We ran r²SCAN on ReRu3Si4 (R3) and found that its formation energy is -0.6 eV per atom.
We ran r2SCAN+U on Ni2HfO5 (R32) and found that its volume is 15 Å³ per atom.